First-principles data

crystal	space group	theory	bulk modulus [GPa]
GdLuAu$_2$Si$_2$	P-6m2, no. 187	DFT-r2SCAN	105
antifluorite Rb$_2$O	Fm-3m, no. 225	DFT-r2SCAN	28
NaEuS$_2$	R-3m, no. 166	DFT-r2SCAN	42
Rb$_2$Te$_3$	Pnma, no. 62	r2SCAN+rVV10	16
Ta$_5$W$_2$Re$_2$Sn	R-3m, no. 166	DFT-r2SCAN	252
YSF	R-3m	DFT-PBE	77
PbFe2(AsO4)2(OH)2	C2/m	DFT-r2SCAN	94
monoclinic FeNbO$_4$	P2/c, no. 13	r2SCAN+U	202
RbAgTiTe$_3$	P2$_1$/m, no. 11	r2SCAN+rVV10	28
AgHgAsS$_3$	Cc, no. 9	r2SCAN+rVV10	41
IrF$_3$	R-3c, no. 167	DFT-PBE	55
Ta$_4$B$_3$C$_2$	Cmcm, no. 63	DFT-PBE	307